DFT results

compound & space group & system & method & remark & result \\
\hline
HfSi2O6 & C222 & at 2 GPa & r2SCAN meta-GGA & - & theoretical smallest valence-to-conduction band gap at the same k-point 5.788 eV \\
WMoS2Se2 & P3m1 & - & rev-vdW-DF2 & - & unit-cell parameter a 3.234 Å; unit cell dimension c 12.68 Å; calculated density 7.254 g/cm3; ⟨dNN⟩ 2.459 Å \\
TiAl2NbCo8 & R3m & - & DFT (PBEsol) & - & calculated density 7.800 g/cm3; ⟨dNN⟩ 2.430 Å; unit-cell parameter a 4.662 Å; unit cell dimension c 22.60 Å; mean Al-site bond distance (CN = 16) 2.743 Å \\
orthorhombic perovskite NaTaO3 & Pnma & -1% uniaxial deformation along [001] & DFT (PBE) & - & strain energy Es 0.879 meV/atom; axial stress under uniaxial loading (tensile positive) -2.095 GPa \\
ErZnPb & F-43m & -3% biaxial strain in the (001) plane & SevenNet-l3i5 (machine-learned potential) & not the ground state & strain energy Es 17.17 meV/atom; direction-averaged in-plane stress σip (positive for tension) -3.920 GPa \\
SrTaSbO6 & F-43m & - & SevenNet-0+D3(BJ) (machine-learned potential) & without LO-TO splitting & ω_max(Γ) 911 cm⁻¹ \\
HfS2O6 & Pa-3 & - & DFT (PBE) & - & calculated density 3.750 g/cm3; ⟨dNN⟩ 1.612 Å; unit-cell parameter a 8.433 Å; mean Hf-site bond distance (CN = 6) 2.081 Å \\
Cd5Zn3SSe7 & R3m & (0001)-plane biaxial strain: -2.4% & PET-OMat-S (machine-learned potential) & - & cell volume per atom 26.2 Å^3/atom \\
Mn2P2O7 & P21/c & (001)-plane biaxial strain: +0.8% & RPBE & not the ground state & magnetization M 0.91 μ_B/atom \\
PbF4 & I4/mmm & at 8 gigapascals & HSEsol & - & theoretical smallest valence-to-conduction band gap at the same k-point 3.841 eV \\
Zr2SSe3 & P-3m1 & at the lattice parameters of Mo2SSe3 & PBE+D3(BJ) & - & ⟨dNN⟩ 2.582 Å; mean Zr-site bond distance (CN = 6) 2.598 Å \\
CsW2O6 & Fd-3m & (001)-plane biaxial strain: -3% & DFT (PBEsol) & - & theoretical bandgap 0.00 eV \\
GdIr3 & Pm-3m & - & DFT (PBEsol) & - & cell volume per atom 16.2 Å^3/atom \\
Mn2P2S3Te3 & - & 2D sheet, under an in-plane biaxial strain of +1% & DFT (PBE) & - & N(E) within ~0.2 eV of EF 0.361 states/eV per atom; spin polarization near EF 52.51 %; maximum local spin moment 3.909 μ_B \\
cubic CsPbBr3 & Pm-3m & - & HSE06@PBE & - & theoretical smallest valence-to-conduction band gap at the same k-point 2.381 eV \\
Cs2PdI6 & Fm-3m & on the lattice of Rb2PdI6 & DFT (PBEsol) & - & bulk modulus B0 17 GPa \\
Ge3Si & P3m1 & [0001]–[11-20] shear strain: +4.5% & PET-OMat-S (machine-learned potential) & - & minimum optical phonon frequency ω_min at the Γ point (imaginary modes negative) 63.68 cm⁻¹ \\
BaMnPbBi & Imm2 & - & DFT (PBE) & - & magnetization M 0.02 μ_B/atom \\
NaSrIn3P4 & P-43m & - & MACE-MPA-0 (machine-learned potential) & - & minimum optical phonon frequency ω_min at the Γ point (imaginary modes negative) 51.67 cm⁻¹ \\
Ga4TeSeS2 & - & 2D sheet & B3LYP+D3(BJ)-ATM & doubtful & conduction band minimum below the vacuum level 3.44 eV \\
ZrGeO4 & P-4m2 & - & WC & - & minimum optical phonon frequency ω_min at the Γ point (imaginary modes negative) -49.16 cm⁻¹ \\
InGaAl2O6 & R3 & +3% uniaxial strain along [11-20] & HSE06@PBE & - & theoretical smallest valence-to-conduction band gap at the same k-point 4.324 eV \\
InB3As4 & P-43m & - & RPBE+D3 & - & cell volume per atom 17.4 Å^3/atom \\
Co3NiSi8 & Cmmm & (001)-plane biaxial strain: -0.5% & GFN1-xTB (tight binding) & - & cell volume per atom 13.8 Å^3/atom \\
MgCd3Zn2O6 & P3m1 & P3m1 site ordering, fraction of unlike pairs = 12% & PBE+D4 & - & theoretical bandgap 0.00 eV \\
Cs2AgCrCl6 & P-3m1 & +2% uniaxial deformation along [11-20] & r2SCAN meta-GGA & - & magnetization M 0.30 μ_B/atom \\
half-Heusler TaFeSb & F-43m & - & WC & - & electron effective mass m* 0.34 m₀ \\
TiPt2Pd & P4mm & - & EAM (force field) & - & cell volume per atom 15.6 Å^3/atom \\
Cs2AuInBr6 & Fm-3m & - & PBE+D3 & - & minimum optical phonon frequency ω_min at the Γ point (imaginary modes negative) 28.72 cm⁻¹ \\
YScGaN3 & P3m1 & -3.6% biaxial strain in the (0001) plane & GW (G₀W₀@PBE) & - & theoretical bandgap 1.32 eV \\
Ta3VO10 & Pm & +1.5% biaxial strain in the (100) plane, other dimensions held & DFT (PBEsol) & - & ⟨dNN⟩ 1.864 Å; first-shell Ta bond distance (max.) 2.287 Å \\
TaVRh2 & P4/mmm & - & PET-OMat-S (machine-learned potential) & - & cell volume per atom 14.8 Å^3/atom \\